Within r²SCAN+rVV10, Ti3PtN (space group Cmcm) is found to have a photon-energy span of the hyperbolic band of 0.00 eV, a chroma C* of 8, a L* colour parameter of 79, an a* of -1, a color coordinate b* of 8 and a minimum plasma energy over polarizations of 2.37 eV.
Within r²SCAN, monoclinic Pd8AuTe2 (space group C2/m) is found to have a photon-energy span of the hyperbolic band of 0.00 eV, a chroma C* of 1.8, a L* colour parameter of 81, an a* of 1, a color coordinate b* of 1 and a minimum plasma energy over polarizations of 3.36 eV.
Within r²SCAN, trigonal Ge2Te3 (space group P-31m) is found to have a photon-energy span of the hyperbolic band of 0.00 eV, a chroma C* of 6, a L* colour parameter of 69, an a* of 1, a color coordinate b* of -6 and a minimum plasma energy over polarizations of 2.81 eV.
hexagonal LaIr5 (space group P6/mmm) was studied in r²SCAN, where its photon-energy span of the hyperbolic band equals 0.00 eV, its chroma C* equals 5, its L* colour parameter equals 85, its a* equals -1, its color coordinate b* equals 5 and its minimum plasma energy over polarizations equals 4.64 eV.
tetragonal BaIn2Al2 (space group I4/mmm) was studied in r²SCAN, where its photon-energy span of the hyperbolic band equals 0.08 eV, its chroma C* equals 4, its L* colour parameter equals 82.4, its a* equals 0.00, its color coordinate b* equals -4 and its minimum plasma energy over polarizations equals 2.44 eV.
ZrNb3C4 (space group R-3m) was studied in r²SCAN, where its photon-energy span of the hyperbolic band equals 0.00 eV, its chroma C* equals 8, its L* colour parameter equals 65.9, its a* equals 7, its color coordinate b* equals 4 and its minimum plasma energy over polarizations equals 5.34 eV.
Within r²SCAN, Ca2NiAlO5 (space group Ima2) is found to have a photon-energy span of the hyperbolic band of 0.00 eV, a chroma C* of 21, a L* colour parameter of 49, an a* of 6, a color coordinate b* of 20 and a minimum plasma energy over polarizations of 1.47 eV.
orthorhombic Y3IrO (space group Cmcm) was studied in r²SCAN, where its photon-energy span of the hyperbolic band equals 0.00 eV, its chroma C* equals 9, its L* colour parameter equals 72, its a* equals -2, its color coordinate b* equals 8 and its minimum plasma energy over polarizations equals 1.42 eV.
monoclinic HgSn3SbP (space group P21/m) was studied in r²SCAN+rVV10, where its photon-energy span of the hyperbolic band equals 0.00 eV, its chroma C* equals 1, its L* colour parameter equals 85, its a* equals -1, its color coordinate b* equals 0.0 and its minimum plasma energy over polarizations equals 3.08 eV.
Within r²SCAN+rVV10, cubic Ba3GaO (space group Pm-3m) is found to have a photon-energy span of the hyperbolic band of 0.00 eV, a chroma C* of 3, a L* colour parameter of 68.1, an a* of 1, a color coordinate b* of 3 and a minimum plasma energy over polarizations of 2.91 eV.
Within r²SCAN, L10 iron palladium is found to have a photon-energy span of the hyperbolic band of 0.00 eV, a chroma C* of 4, a L* colour parameter of 82, an a* of 1, a color coordinate b* of 4 and a minimum plasma energy over polarizations of 6.79 eV.
cubic Mg2ZrSn (space group Fm-3m) was studied in r²SCAN, where its photon-energy span of the hyperbolic band equals 0.00 eV, its chroma C* equals 11, its L* colour parameter equals 83, its a* equals 4, its color coordinate b* equals 10 and its minimum plasma energy over polarizations equals 5.01 eV.
Within r²SCAN, CaMgAl (space group Cmcm) is found to have a photon-energy span of the hyperbolic band of 0.00 eV, a chroma C* of 4, a L* colour parameter of 84, an a* of 3, a color coordinate b* of 3 and a minimum plasma energy over polarizations of 3.64 eV.
orthorhombic Sr3Au8Sn3 (space group Pnnm) was studied in r²SCAN, where its photon-energy span of the hyperbolic band equals 0.00 eV, its chroma C* equals 5.1, its L* colour parameter equals 82, its a* equals 0.00, its color coordinate b* equals 5 and its minimum plasma energy over polarizations equals 2.07 eV.
TaSb2 (space group C2/m) was studied in r²SCAN, where its photon-energy span of the hyperbolic band equals 0.00 eV, its chroma C* equals 2, its L* colour parameter equals 75, its a* equals 1, its color coordinate b* equals -1 and its minimum plasma energy over polarizations equals 1.29 eV.
Within r²SCAN+D4, tetragonal Ta8Al (space group I4/mmm) is found to have a photon-energy span of the hyperbolic band of 0.00 eV, a chroma C* of 9, a L* colour parameter of 81, an a* of -1, a color coordinate b* of 9 and a minimum plasma energy over polarizations of 3.66 eV.